SiS2 [P2_1/c, #14], vanadium on the silicon site, 1 out of 12 | r2SCAN+D3(BJ) | net spin moment of the cell: 1 μB | largest spin moment on one atom: 0.985 μB
stillwellite-type BaBPO5, fluorine on the oxygen site (F_O) (next to 1 B and 1 P), 1 out of 15 | DFT-HSE06 | lattice constant a: 7.190 Å | lattice constant c: 7.068 Å | mean distance from the doped site to its 2 nearest neighbours: 1.990 Å | change in volume per atom: 2.220 %
YRhZn [P-62m, #189] | DFT-r2SCAN | volume: 18.7 Å³/atom
SmSF [P4/nmm, #129] | SevenNet-0 (machine-learned potential) | energy of formation: -3.00 eV/atom
4M-YSeF, phosphorus on the selenium site (P_Se) (site 1 of 4), 12.5% P doping | DFT-HSE06 | computed widest gap near the Fermi level: 1.937 eV | computed gap between filled and empty levels: 0.000 eV
NbIr [P2_1/m, #11], (001) surface, 9.8 Å slab | DFT-HSE06 | density of states within about 0.2 eV of the Fermi level: 0.585 states/eV per atom
Mo2C [P-31m] | r2SCAN+D3(BJ)-ATM | density of states within about 0.4 eV of the Fermi level: 0.655 states/eV per atom
RhNiCu2 [C2/m, #12] | BLYP | density of states within about 0.2 eV of the Fermi level: 1.211 states/eV per atom | mean Fermi velocity: 2.730 10⁵ m/s
ordered PbS0.2Te0.8 [C2/m, #12], (110) surface, 8.5 Å slab | DFT-HSE06 | electron affinity: 3.51 eV
Ba2Zn6Sn3 [P31m, #157], lanthanum on the barium site (La_Ba), 1 out of 6 | DFT-r2SCAN | lattice constant a: 8.190 Å | lattice constant c: 4.596 Å | mean distance from the doped site to its 15 nearest neighbours: 3.438 Å | change in volume per atom: -1.304 %
YPd4Ga8 [I4/mmm, #139], tin on the gallium site (Sn_Ga) (14-fold site), 3.12% Sn doping | DFT-r2SCAN | density of states within about 0.4 eV of the Fermi level: 0.312 states/eV per atom
La2PTe [Pmmn, #59] | HSE03 | volume: 30.6 Å³/atom
Hf2Zr2TiSe10 [P3m1, #156], neutral vacant hafnium site (Va_Hf) (site 2 of 2), periodic cell with 45 atoms | rVV10 | density of states within about 0.4 eV of the Fermi level: 0.389 states/eV per atom
SnPtS2Te2 [Imm2, #44] | r2SCAN+SOC | density of states within about 0.4 eV of the Fermi level: 0.178 states/eV per atom
Ta2GaC MAX phase [P63/mmc], Zn substituting for Ga, 1 in 8 | DFT-HSE06 | substitution energy: 0.43 eV
D03 Fe3Ge, gallium on the germanium site (Ga_Ge), 1 out of 8 | DFT-r2SCAN | density of states within about 0.4 eV of the Fermi level: 0.789 states/eV per atom | spin polarisation near the Fermi level: -51.99 % | net spin moment of the cell: 57.37 μB | largest spin moment on one atom: 2.694 μB
LaIrAl3 [I4mm, #107], (100) surface, 10.7 Å slab | DFT-PBEsol | density of states within about 0.2 eV of the Fermi level: 0.718 states/eV per atom
Co3Al3Si [R-3m, #166], bismuth on the silicon site (Bi_Si), 1 out of 4 | DFT-PBEsol | lattice constant a: 7.940 Å | lattice constant c: 4.926 Å | mean distance from the doped site to its 6 nearest neighbours: 2.572 Å | change in volume per atom: 3.928 %
CsRbY2Se4 [P-6m2, #187], (11-20) surface, 6.3 Å slab | DFT-PBEsol | ionization energy: 4.01 eV
ZrTe3 [P2_1/m, #11], sulfur on the tellurium site (S_Te) (site 1 of 3), 1 out of 24 | vdW-DF3-opt1 | density of states within about 0.4 eV of the Fermi level: 0.329 states/eV per atom
V3WB8 [P6/mmm] | MACE-MPA-0 (machine-learned potential) | shear modulus (Hill average): 235.4 GPa | Young's modulus (Hill average): 568.3 GPa | elastic constant C11: 684.1 GPa | elastic constant C12: 155.1 GPa | elastic constant C13: 186.4 GPa | elastic constant C33: 506.6 GPa
Cs2OsCl6 [Fm-3m, #225], neutral vacant osmium site (Va_Os), periodic cell with 36 atoms | DFT-r2SCAN | density of states within about 0.4 eV of the Fermi level: 0.525 states/eV per atom | spin polarisation near the Fermi level: 0.66 % | net spin moment of the cell: 8.002 μB | largest spin moment on one atom: 2.094 μB
SrAl4O7 [C2/c], Au substituting for Al (site 1 of 2), 1 in 8 | DFT-HSE06 | computed widest gap near the Fermi level: 2.912 eV | computed gap between filled and empty levels: 2.912 eV; vs measured: SrAl4O7 (C2/c): optical gap = 5.11 eV (powder, doped with 15% Dy3+, combustion synthesis, UV absorption)
Sr4CaAl9 [R-3m, #166], gallium on the aluminum site (Ga_Al) (site 1 of 3), 3.7% Ga doping | v2-sregTM | density of states within about 0.4 eV of the Fermi level: 0.441 states/eV per atom
Y6AlSb2 [P-62m, #189], (10-10) surface, 14.1 Å slab | HSEsol | work function: 3.05 eV
PtAg3 [C2/m, #12], (010) surface, 5.7 Å slab | r2SCAN+SOC | density of states within about 0.2 eV of the Fermi level: 0.275 states/eV per atom
CoCuAl [P2_1/m, #11], (100) surface, 7.7 Å slab | DFT (LDA) | density of states within about 0.2 eV of the Fermi level: 1.012 states/eV per atom | spin polarisation near the Fermi level: -56.59 % | largest spin moment on one atom: 1.224 μB
CsTiTe2 [C2/c], (001) surface, 11.8 Å film | DFT-r2SCAN | surface energy: 0.50 J/m2
BaMgTe2O7 [Ama2] | DFT-HSE06 | computed widest gap near the Fermi level: 3.922 eV | computed gap between filled and empty levels: 3.922 eV
NaLaTi2O6 [Pmn21], neutral Li interstitial, 40-atom cell | DFT-HSE06 (remark: doubtful) | net spin moment of the cell: 0.250 μB | largest spin moment on one atom: 0.034 μB
Ni4Cu4Zn [I4/mmm, #139], palladium on the copper site (Pd_Cu), 1 out of 12 | SOGGA | density of states within about 0.4 eV of the Fermi level: 1.069 states/eV per atom
Y2MnPt3Si4 [P-4m2, #115] | mBEEF | density of states within about 0.4 eV of the Fermi level: 0.491 states/eV per atom